First-principles data

Formula & System & Functional & Remark & (+2/0) charge transition level above the VBM of monoclinic HfO2 [eV] \\
\hline
oxygen interstitial near the interface between monoclinic HfO2(001) and amorphous SiO2 & 2.1 Å into the monoclinic HfO2 from interface 1, bonded to 1 O at charge +2, bonded to 1 Hf + 2 Si at charge -2 & r²SCAN & one site in one model; includes a wider rearrangement of the stack; the defect moves or rebonds away from this site; not converged with the cell's size; its depth differs with its charge; the same calculation in HSE06 missed its lab check & 0.92 \\